[PBE+D3(BJ)] monoclinic ordered PtS₀.₅SeTe₀.₅ in Pm, neutral H in an interstitial position (Hᵢ), 24-atom supercell: DOS near E_F (about ±0.4 eV) = 0.319 states/eV per atom
[LDA] LuYB8 in Pmc21: DOS near E_F (about ±0.4 eV) = 0.108 states/eV per atom
[PBE] trigonal CuFe₅Se₆ in P3̄m1, P substituting for Se (P_Se) (site 3 of 3), doped with 16.7% phosphorus: DOS near E_F (about ±0.4 eV) = 0.832 states/eV per atom, spin polarization near the Fermi level = -12.44 %, net μ_spin per cell = 2.614 μ_B, maximum atom-resolved spin moment = 1.232 μ_B
[PBE] cubic Si₄Ge₃C in P4̄3m, Al substituting for Si (Al_Si), substituted fraction x = 1/16 (remark: doubtful): DOS near E_F (about ±0.4 eV) = 0.170 states/eV per atom
[r2SCAN] tetragonal YPt₂Si₂ in P4/nmm, neutral Pt on the Y site (Pt_Y), 30-atom supercell (remark: doubtful: the average over energy may be far from the value at the Fermi level itself, and can even change the other way): DOS near E_F (about ±0.4 eV) = 0.373 states/eV per atom
[PBE] Hf2Au in I4/mmm, Nb substituting for Hf, 5.56% Nb: DOS near E_F (about ±0.4 eV) = 0.545 states/eV per atom
[r2SCAN] trigonal Hf₂TiCN₂ in P3m1, S substituting for C (S_C), substituted fraction x = 1/4: DOS near E_F (about ±0.4 eV) = 0.296 states/eV per atom
[PBEsol] Hf5Ga3 in P63/mcm, neutral Hf vacancy (8-fold site), 32-atom cell (remark: doubtful: the average over energy may be far from the value at the Fermi level itself, and can even change the other way): DOS near E_F (about ±0.4 eV) = 0.778 states/eV per atom
[r2SCAN] orthorhombic TiVSiGe in Pmm2, Ta substituting for Ti (Ta_Ti) (next to 4 Ge, 2 Si and 6 Ti), substituted fraction x = 1/8: DOS near E_F (about ±0.4 eV) = 0.587 states/eV per atom
[r2SCAN] Ge3C in Cm, Sb substituting for Ge (site 1 of 12), 1 in 36: DOS near E_F (about ±0.4 eV) = 0.122 states/eV per atom
[r2SCAN] orthorhombic TaNb₂Al₉ in Immm: DOS near E_F (about ±0.4 eV) = 0.157 states/eV per atom
[WC] rock-salt niobium(IV) carbide, Si substituting for C (Si_C), doped with 12.5% silicon: DOS near E_F (about ±0.4 eV) = 0.332 states/eV per atom
[PBE+D3] rhombohedral InAl₂BSb₄ in R3m (remark: doubtful): DOS near E_F (about ±0.4 eV) = 0.072 states/eV per atom
[LDA] NiAs-type titanium(II) sulfide, Pb substituting for Ti (Pb_Ti), substituted fraction x = 1/18: DOS near E_F (about ±0.4 eV) = 0.613 states/eV per atom
[PBEsol] Ni4AuCuSn2 in R-3m, Al substituting for Sn, 1 in 8: DOS near E_F (about ±0.4 eV) = 0.549 states/eV per atom
[PBEsol] orthorhombic TiNbSi₄ in F222, W substituting for Nb (W_Nb), substituted fraction x = 1/6: DOS near E_F (about ±0.4 eV) = 0.293 states/eV per atom
[PBEsol] Hf2ZrTiN4 in Cmmm, O substituting for N (next to 4 Hf, 1 Ti and 1 Zr), 6.25% O: DOS near E_F (about ±0.4 eV) = 0.355 states/eV per atom
[PBE] hexagonal Mn₃Co₃As₂P in P6̄: DOS near E_F (about ±0.4 eV) = 0.633 states/eV per atom, spin polarization near the Fermi level = -36.21 %, maximum atom-resolved spin moment = 3.002 μ_B, excess enthalpy over a mechanical mixture of P6̄2m MnCoP and P6̄2m MnCoAs = 5.854 meV/atom
[optB88-vdW] tetragonal TaMo₄ in I4/m, Hf substituting for Ta (Hf_Ta), substituted fraction x = 1/5: DOS near E_F (about ±0.4 eV) = 0.530 states/eV per atom
[PBE+D3(BJ)] hexagonal TiMoS₄ in P6̄m2, P substituting for S (P_S) (next to 3 Mo), substituted fraction x = 1/16: DOS near E_F (about ±0.4 eV) = 0.369 states/eV per atom
[PBE] trigonal PtCu₂Al₆ in P3̄m1, Si substituting for Al (Si_Al) (next to 1 Cu and 3 Pt), doped with 16.7% silicon: DOS near E_F (about ±0.4 eV) = 0.286 states/eV per atom
[PBE] TaNbN2 in P31m: DOS near E_F (about ±0.4 eV) = 0.120 states/eV per atom
[r2SCAN] tetragonal LiAlSi in P4/nmm, neutral Si on the Al site (Si_Al), 24-atom supercell: DOS near E_F (about ±0.4 eV) = 0.137 states/eV per atom
[PBE] hexagonal TiCuSb in P6₃/mmc: DOS near E_F (about ±0.4 eV) = 0.972 states/eV per atom